Computed values

polar dissociation of an isolated RhH(PF₃)₂ molecule to RhH(PF₃)⁺ and PF₃⁻ by electron impact by PBE0-D3(BJ)//ωB97X-D3(BJ) (remark: not checked against measurements) → reaction threshold energy from thermochemistry at 0 K 9.70 eV
a-HfO₂/a-In₂O₃ interface with a nearby oxygen vacancy, 1.0 Å into the amorphous HfO2 from interface 1, total charge 0, reaction: the O vacancy + H2 → 2 H on its cations by RPBE (remark: one path at one site in one model; an end point may not be fully relaxed; may include a change elsewhere in the stack; more than one step, with one saddle converged; the path dips below its end; not checked against measurements) → E_a,rev 0.96 eV
Cl-modified H-Si(111) (originally one H on each top Si, 0.9 Cl/nm² in place of H), recoil ejection of SiCl from the surface, kick along the outward normal to the group SiCl as a whole, which has 3 Si-Si bonds to the surface and whose Si lies 2.09 Å below the highest atom, 1.15 nm² cell at 0 K, one trajectory after a recoil of 9.622 eV by r2SCAN molecular dynamics → net spin moment inside the atomic spheres of the SiCl at 9.68 fs 0.00 μB, net spin moment inside the atomic spheres of the SiCl at 20.16 fs 0.00 μB, net spin moment inside the atomic spheres of the SiCl at 33.89 fs 0.00 μB, net spin moment inside the atomic spheres of the SiCl at 49.26 fs 0.17 μB, net spin moment inside the atomic spheres of the SiCl at 69.06 fs 0.11 μB, net spin moment inside the atomic spheres of the SiCl at 93.26 fs 0.22 μB
amorphous SiO2 with 4.1 OH per nm², reaction O-[C4H12NSi]* + HfCp2Cl2 → O-Hf(C5H5)2Cl* + [C4H12NSi]Cl (HfCp2Cl2 = dichlorobis(cyclopentadienyl)hafnium) at a full inhibitor layer of bis(dimethylamino)dimethylsilane (bound by SiMe2(NMe2)2 + H* → SiC4H12N* + C2H7N; 2.1 per nm²), 1.45 nm² cell by HSE06-D3(BJ)//r2SCAN+rVV10 (remark: not checked against measurements; one patch of a glass that a learned potential made; the slab has a lower form) → ΔE_rxn (separated reactants → adsorbed products) 0.98 eV, reaction energy to the fully separated products, referenced to the separated reactants 0.32 eV
gaseous ZrCpMe⁻, quartet, anion of: (cyclopentadienyl)(methyl)zirconium by PBE0-D3(BJ)//ωB97X-D3(BJ) (remark: a ground state's spin is unsure) → ΔE_el(quartet → doublet) 0.12 eV
NiSi (Pnma), phosphorus interstitial defect (Pᵢ), most stable site, P takes a site of Ni and pushes that atom out, P next to 3 Ni and 4 Si, host Ni displaced off the lattice sites, P taken from PH3 with release of H2 by r2SCAN+rVV10 on rescaled r2SCAN geometries (remark: not checked against measurements) → solution energy without ZPE correction 2.64 eV, ZPE-corrected solution energy (ZPE from r2SCAN) 2.46 eV
gaseous Si(OH)(OtBu)2, name: bis(tert-butoxo)(hydroxo)silicon by ωB97M-V//ωB97X-D3(BJ) → E(cation//cation) − E(cation//neutral) -1.57 eV, energy change on structural relaxation of the anion after vertical electron attachment -0.93 eV
a Si dangling bond (backed by three N) with P in place of the Si near the interface of Si3N4 on the polar faces of GaN, 1.0 Å into the amorphous Si3N4 from interface 2, the N face, (000-1), of GaN against Si3N4 by TASK (remark: one site in one model; shallow levels aren't counted; a nearby site is lower; a lower state of another sort isn't counted) → thermodynamically stable charge state for E_F at the GaN valence band maximum 2 e, stable charge state at the CBM of GaN -1 e
gas-phase dissociative electron attachment e⁻ + HfCl(OMe)2 → Hf(OMe)2⁻ + Cl by B2GP-PLYP-D3(BJ)//ωB97X-D3(BJ) (remark: not checked against measurements) → reaction threshold energy from thermochemistry at 0 K 4.98 eV
the aqueous oxidation of the Si-Si bond of SiH2-SiH2 in the ring SiH2(SiH2)5 (a cluster model of amorphous silicon) by HO2⁻, 3 further explicit waters, etchant at 1 mol/L, an alternative to the lowest path found, multistep oxidation by PBE0-D3(BJ)/SMD//B3LYP-D4 (remark: this method missed its lab check) → Gibbs free energy of activation ΔG‡ at 25 °C for the greatest climb from the reactants or any previously reached minimum 50.4 kJ mol⁻¹
dissociative ionization of gas-phase PdF₃ by electron impact to give PdF₂⁺ + F + 2e⁻ by CCSD(T)//ωB97X-D3(BJ) (remark: not checked against measurements; a ground state's spin is unsure) → reaction threshold energy from thermochemistry at 0 K 13.45 eV
dissociative electron attachment to gas-phase Li(OH) giving Li⁻ + OH by ωB97M-V//ωB97X-D3(BJ) (remark: not checked against measurements) → reaction threshold energy from thermochemistry at 0 K 3.92 eV